First-principles data

| formula | theory | remark | activation energy from the adsorbed reactant [eV] |
|---|---|---|---|
| decomposition of surface-bound MoO(OH)Cl2 to surface-bound MoOCl2 and OH on silicon-terminated Mo3Si(110) | rev-vdW-DF2 | this method missed its lab check | 0.43 |
| reaction Pt(cyclo[C(CH2)CHCHCHCH])* → Pt* + cyclo[C(CH2)CHCHCHCH]* on Si-terminated PtSi(011) (axes b < a < c) | r2SCAN+rVV10//rev-vdW-DF2 | the same calculation in rev-vdW-DF2 missed its lab check; the saddle has no imaginary mode on a rigid slab | 0.62 |